hybrid DFT (HSE06) predicts that the complex formed by a hafnium atom occupying an aluminum lattice site and a silicon atom occupying an aluminum lattice site in theta-aluminum oxide in C2/m (charge +1, spin 1/2, on the Al site with 4 O at a mean 1.77 Å and the Al site with 6 O at a mean 1.93 Å, about Cs symmetry, nucleus: O with 3 Al at 1.78 to 1.84 Å, 3.14 Å from the atom with the most spin) (remark: this charge is never the stable one) has an isotropic hyperfine parameter a for ¹⁷O of -100 MHz, an electron–nuclear dipolar coupling constant T for ¹⁷O (A∥ = A_iso + 2T) of -9.71 MHz, a ¹⁷O quadrupolar coupling constant CQ of 3.49 MHz, an asymmetry parameter of the electric-field-gradient (EFG) tensor of 0.19, a spin-up minus spin-down electron count in the atom's Voronoi cell of 0.082 electrons and a s-orbital spin population in the atom's PAW sphere of 0.011 electrons.

hybrid DFT (HSE06) gives a tantalum atom occupying a hafnium lattice site in hafnia in Pca2₁ (charge -2, spin 1/2, about C1 symmetry, nucleus: O with 4 Hf at 2.13 to 2.25 Å, 3.67 Å from the atom with the most spin) (remark: this charge is never the stable one; the electron may be partly the host's own) an isotropic hyperfine parameter a for ¹⁷O of -5.14 MHz, an electron–nuclear dipolar coupling constant T for ¹⁷O (A∥ = A_iso + 2T) of -1.38 MHz, a ¹⁷O quadrupolar coupling constant CQ of -1.57 MHz, an asymmetry parameter of the electric-field-gradient (EFG) tensor of 0.31, a spin-up minus spin-down electron count in the atom's Voronoi cell of 0.019 electrons and a s-orbital spin population in the atom's PAW sphere of 0.001 electrons.